[r²SCAN] amorphous InGaZnO₄ cooled from the melt at 270 K/ps, In atom (bonded to 5 O and 1 H; to 6 O without the defect; 2.35 Å from the defect) at an O vacancy holding two H (charge +2; as one H on metal and a hydroxyl; the missing O was bonded to 2 In and 1 Ga; nearest metals Ga at 1.8 Å, In at 2.4 Å, Zn at 2.9 Å, In at 3.0 Å and In at 3.7 Å) (remark: not checked against measurements; a learned potential made the glass; without the cell's charged background, about 0.2 eV higher per unit of positive charge; with the core hole its sign may differ): In 1s BE shift (initial state only) vs. mean In BE of the defect-free film = 0.61 eV, change in the atom's initial-state In 1s binding energy on introducing the defect = 0.47 eV
[r²SCAN] amorphous 2:1:1 indium-gallium-zinc oxide, In atom (bonded to 5 O; 3.91 Å from the defect) at an O vacancy (charge +2; the missing O was bonded to 1 In, 1 Ga and 1 Zn; nearest metals Ga at 2.1 Å, Zn at 2.1 Å, In at 2.3 Å, In at 3.7 Å and In at 3.8 Å) (remark: not checked against measurements; a learned potential made the glass; without the cell's charged background, about 0.2 eV higher per unit of positive charge; with the core hole its sign may differ): In 1s BE shift (initial state only) vs. mean In BE of the defect-free film = 0.07 eV, change in the atom's initial-state In 1s binding energy on introducing the defect = 0.11 eV